As measured, Si (Fd-3m) has a defect level below the conduction band of 108 meV (for Mg, donor, thermal ionisation energy). At the HSE06 level, Mg on Si's site in diamond cubic Si (Fd-3m) (in its lowest form at each charge) (remark: the spin is unsure) shows a transition level above valence band (+1/0) of 0.22 eV, a pressure coefficient of the transition level's height above the valence band (+1/0) of -6 meV/GPa and a pressure coefficient of the transition level's depth below the conduction band (+1/0) of -12 meV/GPa. At the scalar-relativistic PBE0 level, an isolated neutral O–Zn atom pair (zero of energy at infinitely separated atoms, lowest electronic state obtained) (remark: not checked against measurements) shows an interaction energy (1.5 Å apart) of -0.539 eV and an interaction energy (1.6 Å apart) of -1.116 eV. According to HSE06 on r2SCAN geometries, an O atom (bonded to 1 In and 3 Zn; 3.09 Å from the defect) at interstitial H (charge -1; as H on metal; nearest metals In at 1.9 Å, Zn at 1.9 Å, Zn at 2.4 Å, In at 2.5 Å and Ga at 3.2 Å) in a-In–Ga–Zn–O with cation ratio In:Ga:Zn = 5:1:6 (remark: such values missed their lab check; a learned potential made the glass; usually not the lowest form at this charge; the sign means little, as η is near 1) has a quadrupole coupling C_Q of ¹⁷O of -2.11 MHz. According to r2SCAN + transition-state theory with a kT/h prefactor, an N vacancy in the near-interface region of Si$_{3}$N$_{4}$ on polar-face GaN (6.0 Å into the GaN from interface 2, the N face, (000-1), of GaN against Si3N4, total charge +2, reaction: H in the N vacancy → the vacancy + H on a nearby anion) (remark: one path at one site in one model; not checked against measurements) has a log10 of the zero-point-corrected forward rate per second (at 125 °C) of -14.8 and a log10 of the zero-point-corrected forward rate per second (at 400 °C) of -3.3.